Calculated properties

crystal & space group & case & method & result \\
\hline
wurtzite AlN & P63mc & Hf on Al's site next to O on N's site, charge +1, spin 1/2, about C1 symmetry & r²SCAN on HSE06 geometries & total spin population on the Al atoms 0.32 electrons; total spin population on the Hf atoms 0.34 electrons; total spin population on the N atoms 0.25 electrons; total spin population on the O atoms 0.09 electrons \\
sapphire (Al₂O₃) & - & (N_O + Zn_Al) complex, 0 charge state, S = 1, near-C1 symmetry & DFT-HSE06 & total spin population on the Al atoms 0.02 electrons; total spin population on the N atoms 1.55 electrons; total spin population on the O atoms 0.39 electrons; total spin population on the Zn atoms 0.04 electrons \\